{"formula": "MnFeCo", "sg": "Pnma, orthorhombic", "xc": "r2SCAN meta-GGA", "net magnetization [μB/atom]": 2.74}